First-principles data

YHfPd2 (P4/mmm, no. 123)
functional: DFT-r2SCAN
Im ε_inter at ħω = 0.5 eV: 53
Im ε_inter at ħω = 0.75 eV: 27
Im ε_inter at ħω = 1 eV: 16
Im ε_inter at ħω = 1.25 eV: 16
Im ε_inter at ħω = 1.5 eV: 14
Im ε_inter at ħω = 2 eV: 9.0

Ba2Pd6AuP (C2/m)
functional: DFT-r2SCAN
Im ε_inter at ħω = 3 eV: 11
Im ε_inter at ħω = 5 eV: 5.1